With PBE0-D3(BJ), we obtain for gaseous Ru(Me-amd)2(CO)2 (Me-amd: N,N'-dimethylacetamidinato) a dipole moment μ of 4.41 D, a HOMO level of -5.48 eV, a calculated E_LUMO − E_HOMO of 5.08 eV, a zero-point correction of 737.0 kJ mol⁻¹, a standard molar entropy at 298 K of 647 J/(mol K) and a harmonic vibrational frequency of the most intense IR band of 2054 cm^-1.
Calculations on gaseous Zr(NEt2) (name: (diethylamido)zirconium) with ωB97M-V without VV10//ωB97X-D3(BJ) (remark: a ground state's spin is unsure) yield a molecular dipole moment of 1.95 D.
Calculations on gaseous CFCl2Br (name: bromodichlorofluoromethane) with ωB97M-V without VV10//ωB97X-D3(BJ) yield a molecular dipole moment of 0.51 D and a mean static electronic polarisability of 9.60 Å³.
With scalar-relativistic r²SCAN, we obtain for an isolated neutral K–Lu atom pair (for the lowest state found, signed by the polarity of the lutetium end) a μ(R = 0.3 Å) of -1.53 D, a μ(R = 0.35 Å) of -3.08 D, a μ(R = 0.4 Å) of -2.12 D, a μ(R = 0.45 Å) of -2.46 D, a μ(R = 0.5 Å) of -2.75 D and a μ(R = 0.6 Å) of -2.81 D.